Simulation summary

(001)-oriented KAuS3 surface (space group C2/c, No. 15), slab thickness = 10.3 Å | GGA-PBEsol | ionization potential: 4.95 eV
WMo2Se4Te2 (space group Cm, No. 8), 2D form, 1-layer | r2SCAN+D3(BJ) (remark: doubtful) | ionization potential: 5.58 eV
Sr2ZnPBi (space group P21/m), (010) surface, 4.5 Å film | N12 | ionization potential: 3.74 eV
(110)-oriented ordered BaSe0.5Te0.5 surface (space group P4/mmm, No. 123), slab thickness = 10.1 Å | GGA-PBEsol | ionization potential: 4.33 eV
(010)-oriented AuGaS2 surface (space group Cc, No. 9), slab thickness = 8.4 Å | EV93 | ionization potential: 5.46 eV
(010)-oriented K2HSBr surface (space group P21/m, No. 11), slab thickness = 7.2 Å | HSE | ionization potential: 5.47 eV
Ta2WMoO11 (space group R3m, No. 160), 2D form, layer count 2 | HSE (remark: doubtful) | ionization potential: 10.07 eV
(010)-oriented Cs2PbSbH surface (space group P21/m, No. 11), slab thickness = 11.6 Å | PBEsol+D3(BJ) | ionization potential: 2.22 eV
(100)-oriented ordered AlP0.5As0.5 surface (space group Pca21, No. 29), slab thickness = 6.8 Å | sX-LDA | ionization potential: 6.16 eV
(110)-oriented NaCoF3 surface (space group Cmcm, No. 63), slab thickness = 5.7 Å | GGA-PBEsol | ionization potential: 4.19 eV
(100)-oriented In2AlN2As surface (space group Imm2, No. 44), slab thickness = 9.2 Å | HSE | ionization potential: 5.64 eV
WMo4S4Se6, As replacing S (site 4 of 4) in a sheet, with 12.5% arsenic | r²SCAN (remark: doubtful) | ionization potential: 5.83 eV